First-principles data

According to HSE06, hexagonal BaPb₃O₄ [P6̄2c, #190] has a theoretical minimum direct band gap of 2.87 eV.